Computed values

NbCoGe [P63mc, no. 186] was studied in MACE-MPA-0 (machine-learned potential), where its shear modulus (Hill average) equals 74.60 GPa, its Young's modulus (Hill average) equals 199.9 GPa, its elastic constant C11 equals 334.3 GPa, its elastic constant C12 equals 184.5 GPa, its elastic constant C13 equals 163.6 GPa and its elastic constant C33 equals 229.7 GPa.
Within PET-MAD-S 1.6 (machine-learned potential), RbTlIn2I2Cl2 [P2/m, no. 10] is found to have a shear modulus (Hill average) of 5.68 GPa, a Young's modulus (Hill average) of 15.25 GPa, a highest zone-centre vibration of the computed cell of 104.4 cm⁻¹, a Poisson's ratio (Hill average) of 0.342, a longitudinal speed of sound in a polycrystal of 2.322 km/s and a transverse speed of sound in a polycrystal of 1.137 km/s.
ZrTi3Co2Ge2 [Pm] was studied in PET-OMat-S (machine-learned potential), where its shear modulus (Hill average) equals 66.39 GPa, its Young's modulus (Hill average) equals 172.0 GPa, its highest zone-centre vibration of the computed cell equals 279.8 cm⁻¹, its Poisson's ratio (Hill average) equals 0.295, its longitudinal speed of sound in a polycrystal equals 5.894 km/s and its transverse speed of sound in a polycrystal equals 3.176 km/s.
Within MACE-MPA-0 (machine-learned potential), IrRh4In5 [P4/mmm] is found to have a shear modulus (Hill average) of 45.53 GPa, a Young's modulus (Hill average) of 123.9 GPa, an elastic constant C11 of 178.5 GPa, an elastic constant C12 of 132.0 GPa, an elastic constant C13 of 136.5 GPa and an elastic constant C33 of 172.4 GPa.
Within PET-OMat-S (machine-learned potential), Ca4H6BrCl [C2/m, no. 12] is found to have a shear modulus (Hill average) of 25.53 GPa, a Young's modulus (Hill average) of 64.05 GPa, a highest zone-centre vibration of the computed cell of 1117 cm⁻¹, an energy of mixing from Ca2H3Br and Ca2H3Cl in the P-3m1 structure of 2.615 meV/atom, a Poisson's ratio (Hill average) of 0.254 and a longitudinal speed of sound in a polycrystal of 5.419 km/s.
TiPt2Al4 [R-3m, no. 166] was studied in PET-OMat-S (machine-learned potential), where its shear modulus (Hill average) equals 60.71 GPa, its Young's modulus (Hill average) equals 159.2 GPa, its elastic constant C11 equals 235.2 GPa, its elastic constant C12 equals 113.0 GPa, its elastic constant C13 equals 87.06 GPa and its elastic constant C33 equals 221.8 GPa.
Within PET-OMat-S (machine-learned potential), Fe6PtPdNi4 [P4mm, no. 99] is found to have a shear modulus (Hill average) of 86.96 GPa, a Young's modulus (Hill average) of 221.2 GPa, an elastic constant C11 of 318.0 GPa, an elastic constant C12 of 35.40 GPa, an elastic constant C13 of 122.9 GPa and an elastic constant C33 of 257.4 GPa.
Within PET-OMat-S (machine-learned potential), MnCu3Fe2Ge6 [C2/m] is found to have a shear modulus (Hill average) of 49.93 GPa, a Young's modulus (Hill average) of 129.0 GPa, a highest zone-centre vibration of the computed cell of 334.2 cm⁻¹, an energy of mixing from Mn2FeGe3 and Cu2FeGe3 in the Cmmm structure of 5.825 meV/atom, a Poisson's ratio (Hill average) of 0.292 and a longitudinal speed of sound in a polycrystal of 4.830 km/s.
SrMnZrN3 [P21/m, no. 11] was studied in DFT-r2SCAN (remark: doubtful), where its shear modulus (Hill average) equals 54.42 GPa, its Young's modulus (Hill average) equals 137.3 GPa, its Poisson's ratio (Hill average) equals 0.261, its longitudinal speed of sound in a polycrystal equals 5.738 km/s, its transverse speed of sound in a polycrystal equals 3.261 km/s and its elastic Debye temperature equals 438.5 K.
Within MACE-MPA-0 (machine-learned potential), La3Cu2Zn7 [C2/m, no. 12] is found to have a shear modulus (Hill average) of 26.67 GPa, a Young's modulus (Hill average) of 69.83 GPa, an elastic constant C11 of 93.36 GPa, an elastic constant C12 of 42.18 GPa, an elastic constant C13 of 47.00 GPa and an elastic constant C33 of 90.52 GPa.
LaIn6 [P4/nbm, no. 125] was studied in DFT-PBEsol, where its shear modulus (Hill average) equals 27.30 GPa, its Young's modulus (Hill average) equals 69.70 GPa, its elastic constant C11 equals 81.30 GPa, its elastic constant C12 equals 31.11 GPa, its elastic constant C13 equals 32.95 GPa and its elastic constant C33 equals 118.2 GPa.
Ba3CaS4 [Cmmm, no. 65] was studied in DFT-PBEsol, where its shear modulus (Hill average) equals 27.85 GPa, its Young's modulus (Hill average) equals 70.25 GPa, its Poisson's ratio (Hill average) equals 0.261, its longitudinal speed of sound in a polycrystal equals 4.598 km/s, its transverse speed of sound in a polycrystal equals 2.614 km/s and its elastic Debye temperature equals 279.8 K.
CsTiTe2 [C2/c, no. 15] was studied in PBE0, where its shear modulus (Hill average) equals 5.56 GPa, its Young's modulus (Hill average) equals 14.27 GPa, its largest spin moment on one atom equals 0.999 μB, its Poisson's ratio (Hill average) equals 0.283, its longitudinal speed of sound in a polycrystal equals 2.095 km/s and its transverse speed of sound in a polycrystal equals 1.152 km/s.
Within MACE-MPA-0 (machine-learned potential), Ta8Nb [I4/mmm] is found to have a shear modulus (Hill average) of 31.80 GPa, a Young's modulus (Hill average) of 90.49 GPa, an elastic constant C11 of 239.0 GPa, an elastic constant C12 of 175.5 GPa, an elastic constant C13 of 174.6 GPa and an elastic constant C33 of 236.4 GPa.
Within rVV10, Mg2MnCl6 [C2/m] is found to have a shear modulus (Hill average) of 12.83 GPa, a Young's modulus (Hill average) of 32.87 GPa, a largest spin moment on one atom of 4.481 μB and a Poisson's ratio (Hill average) of 0.281.
Within SevenNet-l3i5 (machine-learned potential), In4AlP2Sb3 [Cm] is found to have a shear modulus (Hill average) of 20.53 GPa, a Young's modulus (Hill average) of 53.69 GPa, a Poisson's ratio (Hill average) of 0.308, a Vickers hardness (empirical estimate) of 3.100 GPa, a longitudinal speed of sound in a polycrystal of 3.874 km/s and a transverse speed of sound in a polycrystal of 2.042 km/s.